First-principles data

1. cubic Ge (space group Fd-3m), Se_Ge at the perfect screw dislocation, Burgers vector 1/2⟨110⟩, line along ⟨110⟩, core structure: glide set, reconstructed with a double period, one defect per 16.1 Å of line: r2SCAN meta-GGA distance from Se to its nearest atom (at the core, charge 0) 2.44 Å, Löwdin charge of Se (at the core, charge 0) -0.15 e, distance of its best site from the core's centre (charge 0) 0.8 Å, excess Voronoi volume of its best site in the clean core (charge 0) 5.5 %